{"compound": "HfO2 in the amorphous state", "system": "reaction Hf-O + HF → Hf-F + H-O of one molecule with one Hf-O bond, attack at Hf 7-fold coordinated by O, leaving O 2-fold coordinated by Hf with a 113° bond angle, one 1.92 Å bond chosen for low TS and product energies", "method": "r2SCAN+rVV10", "remark": "a learned potential made the glass; other bonds change too; the molecule falls apart with no barrier; the attacked bond doesn't fully break", "zero-point energy correction to the reaction energy (relative to the free gas and the empty glass) [eV]": 0.11}
{"compound": "HfCl4 adsorbed on fluorinated bixbyite In2O3(111) with 10.1 F per nm²", "system": "molecular adsorption, coverage 0.56 nm⁻²", "method": "r2SCAN+rVV10", "remark": "not checked against measurements; one of several forms of this termination; a bond of the surface opens", "adsorption energy E_ads (negative = exothermic) [eV]": -2.53}